First-principles data

NiCo5Mo2 (Amm2, No. 38); HSE06 hybrid DFT; calculated band gap: 0.00 eV
AlGaSe3 (Cmc2_1, No. 36), (010) in-plane biaxial strain of +2.4%; HSE06+D3(BJ); calculated band gap: 2.31 eV
SrLi2PH (Cmcm, No. 63); DFT-LDA; calculated band gap: 1.25 eV
AlSn5Co6 (Cmmm, No. 65), non-spin-polarized; HSE06 hybrid DFT; calculated band gap: 0.00 eV
CdLuCsS3 (Cmcm, No. 63); HSE06@PBE; calculated band gap: 3.69 eV
Ca2LaInSi (I4mm); HSE06 hybrid DFT; calculated band gap: 0.00 eV
Pb4GeSi7 (P3m1, No. 156), pressure: 2 GPa; DFT (PBEsol); calculated band gap: 0.00 eV
V2Sn3SSe9 (P3m1); r2SCAN+rVV10; calculated band gap: 0.00 eV